Simulation summary

* Ru2Al3 [I4/mmm], Ni diffusing by the vacancy mechanism, substitutional on the Ru site, paired with a Ru vacancy, chemical potentials limited by the elemental phases or spontaneous vacancy formation, competing compounds neglected: PBEsol on r²SCAN geometries (remark: the same calculation in r2SCAN missed its lab check; an upper bound; diffusion in real samples may be far faster) activation energy of diffusion with equilibrium vacancies, Ru-rich 5.48 eV, activation energy of diffusion with equilibrium vacancies, Al-rich 3.80 eV